First-principles data

When gaseous HNsBu2 (name: di-sec-butylamine) is calculated with G0W0@ωB97X-D3(BJ)//ωB97X-D3(BJ) (remark: not checked against measurements), the vertical ionization energy from occupied level 17 (counted from the HOMO, degenerate levels as one) is 20.8 eV, the vertical ionization energy from occupied level 18 (counted from the HOMO, degenerate levels as one) is 23.2 eV, the vertical ionization energy from occupied level 19 (counted from the HOMO, degenerate levels as one) is 24.1 eV, the vertical ionization energy from occupied level 20 (counted from the HOMO, degenerate levels as one) is 25.3 eV and the vertical ionization energy from occupied level 21 (counted from the HOMO, degenerate levels as one) is 28.0 eV.